DFT results

We ran revTPSS on MnRu₄ (No. 166) and found that its theoretical energy band gap is 0.00 eV.
When Ti₃In₂MnO₉ (No. 12) is calculated with r²SCAN, the maximum site-projected spin moment is 4.450 Bohr magnetons.